Compound & Symmetry & Case & Theory & Remark & Result \\
\hline
ZrTi2N3 (zirconium titanium nitride) & P-3m1 & Zr_Ti^{0}, 24-atom cell & PBE & - & density of electronic states g(E) within roughly 0.4 eV on either side of the Fermi level 0.379 states/eV per atom \\
ZrSc7N8 (zirconium scandium nitride) & Fm-3m & - & PBE & - & density of electronic states g(E) within roughly 0.4 eV on either side of the Fermi level 0.102 states/eV per atom; enthalpy of mixing ΔH_mix from the Fm-3m end members ScN and ZrN -32.81 meV atom⁻¹ \\
fcc titanium & - & Ti_i^{0}, 27-atom cell & r2SCAN & - & density of electronic states g(E) within roughly 0.4 eV on either side of the Fermi level 1.442 states/eV per atom \\
Ge2Si3C3Sn2 & R3m & In_Ge (site 2 of 2), 12.5% In & PBEsol & - & density of electronic states g(E) within roughly 0.4 eV on either side of the Fermi level 0.122 states/eV per atom \\
Li3TlTe3 & Pm-3m & Mg substituting for Tl, 1 in 8 & r2SCAN+rVV10 & doubtful & density of electronic states g(E) within roughly 0.4 eV on either side of the Fermi level 0.368 states/eV per atom \\
NbMoS2Se2 & P-6m2 & neutral S vacancy, 24-atom cell & GFN1-xTB (tight binding) & doubtful: it relaxed to a cell whose proportions differ from the given one's by over 8% & density of electronic states g(E) within roughly 0.4 eV on either side of the Fermi level 0.529 states/eV per atom \\
InBPAs & P3m1 & Sn_As, 1 in 9 & MS2 & - & density of electronic states g(E) within roughly 0.4 eV on either side of the Fermi level 0.093 states/eV per atom \\
Hf5C2N3 & C2/m & W substituting for Hf (site 3 of 3), 20% W & PBEsol & - & density of electronic states g(E) within roughly 0.4 eV on either side of the Fermi level 0.279 states/eV per atom \\
ordered Sn0.5Ge0.5 & R-3m & - & r2SCAN & - & density of electronic states g(E) within roughly 0.4 eV on either side of the Fermi level 0.167 states/eV per atom \\
ordered Ta0.5Nb0.5N & P-6m2 & W_Ta, 1 in 8 & PBE & - & density of electronic states g(E) within roughly 0.4 eV on either side of the Fermi level 0.085 states/eV per atom \\
NbW2MoSi8 (niobium tungsten molybdenum silicide) & P2/m & V_Si^{0} (next to 2 Nb, 5 Si and 3 W), 24-atom cell & LDA & - & density of electronic states g(E) within roughly 0.4 eV on either side of the Fermi level 0.396 states/eV per atom \\
Ta4ZnSiC2 & P-6m2 & N_i^{0}, 32-atom cell & PBEsol & - & density of electronic states g(E) within roughly 0.4 eV on either side of the Fermi level 0.382 states/eV per atom \\
TaWS4 (tantalum tungsten sulfide) & - & vanadium incorporated on the tantalum sublattice in a sheet, 1 in 6 & PBEsol & - & density of electronic states g(E) within roughly 0.4 eV on either side of the Fermi level 0.416 states/eV per atom \\
titanium(IV) carbide & P63/mmc & P_C, 1 in 16 & PBE & - & density of electronic states g(E) within roughly 0.4 eV on either side of the Fermi level 0.192 states/eV per atom \\
Mg-Zr-Ru-Ga compound MgZrRuGa & F-43m & - & PBE & - & density of electronic states g(E) within roughly 0.4 eV on either side of the Fermi level 0.579 states/eV per atom \\
θ-Al2Cu & - & - & SCAN & - & density of electronic states g(E) within roughly 0.4 eV on either side of the Fermi level 0.334 states/eV per atom \\
Zr2AlN (zirconium aluminum nitride) & P63/mmc & - & WC & - & density of electronic states g(E) within roughly 0.4 eV on either side of the Fermi level 0.381 states/eV per atom \\
ZrNbN2 (zirconium niobium nitride) & P3m1 & Nb_Zr^{0}, 36-atom cell & PBEsol & - & density of electronic states g(E) within roughly 0.4 eV on either side of the Fermi level 0.361 states/eV per atom \\
molybdenum & Im-3m & - & r2SCAN & - & density of electronic states g(E) within roughly 0.4 eV on either side of the Fermi level 0.575 states/eV per atom \\
ordered Sn0.25Ge0.75 & Fmm2 & V_Ge^{0} (next to 3 Ge and 1 Sn), 32-atom cell & PW91 & doubtful: a label or description may not fit the structure that was computed & density of electronic states g(E) within roughly 0.4 eV on either side of the Fermi level 0.206 states/eV per atom \\
CuZnO2 & P3m1 & neutral Zn-on-Cu antisite (site 3 of 3), 48-atom cell & LDA & - & density of electronic states g(E) within roughly 0.4 eV on either side of the Fermi level 0.658 states/eV per atom \\
Hf2Se3Te & P3m1 & Cl substituting for Se (site 1 of 3), 1 in 12 & r2SCAN & - & density of electronic states g(E) within roughly 0.4 eV on either side of the Fermi level 0.389 states/eV per atom \\
MnP-type palladium monogermanide & - & (010) surface, 5.3 Å film & r2SCAN & - & density of electronic states g(E) within roughly 0.4 eV on either side of the Fermi level 0.413 states/eV per atom \\
Mg2Mo3O8 (magnesium molybdenum oxide) & P63mc & - & PBE & doubtful: the cell's symmetry or starting geometry may have kept it from a lower structure & density of electronic states g(E) within roughly 0.4 eV on either side of the Fermi level 0.071 states/eV per atom \\